Computed values

r2SCAN meta-GGA run on cubic CaZrF6 [Fm-3m] finished: G-modulus = 24 GPa, Young's modulus = 64 GPa
r2SCAN meta-GGA run on Ru3PaNdSi3 [P4/nmm, #129], spin-unpolarized finished: G-modulus = 68 GPa, Young's modulus = 174 GPa
r2SCAN+rVV10 run on BiNa2K [Fm-3m, #225] finished: G-modulus = 14 GPa, Young's modulus = 35 GPa
r2SCAN meta-GGA run on GaMgSc [P-62m, #189] finished: G-modulus = 56.6 GPa, Young's modulus = 134 GPa
DFT (PBE) run on V3CrN4 [P-6m2, #187] finished: G-modulus = 262.8 GPa, Young's modulus = 627 GPa
r2SCAN meta-GGA run on Re2FeCoB2 [Pmc21], no spin finished: G-modulus = 179 GPa, Young's modulus = 464 GPa
r2SCAN meta-GGA run on Tc4CH [Cmcm] finished: G-modulus = 145 GPa, Young's modulus = 373 GPa
r2SCAN meta-GGA run on ZnNi4MgP2 [Pm, #6] finished: G-modulus = 60 GPa, Young's modulus = 155 GPa
r2SCAN meta-GGA run on LiLuSn [F-43m] finished: G-modulus = 23.3 GPa, Young's modulus = 59 GPa
r2SCAN meta-GGA run on ilmenite cadmium titanium oxide finished: G-modulus = 57 GPa, Young's modulus = 153 GPa; vs experiment: CdTiO3 (perovskite, Pnma): shear modulus = 98 GPa (isotropic aggregate)
DFT (PBE) run on GaNiTb [P-62m, #189] finished: G-modulus = 33 GPa, Young's modulus = 89 GPa
r2SCAN meta-GGA run on VTiC2 [P63/mmc, #194] finished: G-modulus = 154 GPa, Young's modulus = 391 GPa